DFT results

When a Co atom occupying a La lattice site in hexagonal lanthana (charge -2, spin 1, about C1 symmetry, nucleus: La with 7 O at 2.38 to 2.76 Å, 4.78 Å from the atom with the most spin) is calculated with r2SCAN on HSE06 geometries (remark: hardly checked against measurements for such a metal; the isotropic part lacks core polarization), the ¹³⁹La isotropic hyperfine coupling constant is 6.28 MHz and the anisotropic HF constant b of ¹³⁹La (defined by A∥ = a + 2b) is 0.85 MHz. When a pair made of an Al atom occupying a Zr lattice site and a La atom occupying a Zr lattice site in ordered Hf₀.₅Zr₀.₅O₂ [Pc] (polar orthorhombic phase, Hf and Zr in alternate (001) planes, charge -1, spin 1/2, about C1 symmetry, nucleus: La with 8 O at 2.31 to 2.90 Å, part of the defect, 4.48 Å from the atom with the most spin) is calculated with PBEsol on HSE06 geometries (remark: this charge is never the stable one; the isotropic part lacks core polarization), the ¹³⁹La isotropic hyperfine coupling constant is 61.0 MHz and the anisotropic HF constant b of ¹³⁹La (defined by A∥ = a + 2b) is 26.2 MHz. When a pair made of a C atom occupying an O lattice site and a La atom occupying a Hf lattice site in baddeleyite-type hafnia (charge 0, spin 1/2, on the O site with 4 Hf at a mean 2.20 Å, about C1 symmetry, nucleus: La with 6 O at 2.24 to 2.45 Å and 1 C at 2.56 Å, part of the defect, 2.56 Å from the atom with the most spin) is calculated with PBEsol on HSE06 geometries (remark: the isotropic part lacks core polarization), the ¹³⁹La isotropic hyperfine coupling constant is -0.82 MHz and the anisotropic HF constant b of ¹³⁹La (defined by A∥ = a + 2b) is 19.8 MHz. When La on Al's site next to Zr on Al's site in alpha-Al2O3 [R-3c] (charge -1, spin 1, about C1 symmetry, nucleus: La with 8 O at 2.16 to 3.06 Å, part of the defect, 2.79 Å from the atom with the most spin) is calculated with r2SCAN on HSE06 geometries (remark: hardly checked against measurements for such a metal; the orbital term is left out, and may be large; the isotropic part lacks core polarization), the ¹³⁹La isotropic hyperfine coupling constant is 88.5 MHz and the anisotropic HF constant b of ¹³⁹La (defined by A∥ = a + 2b) is 12.3 MHz.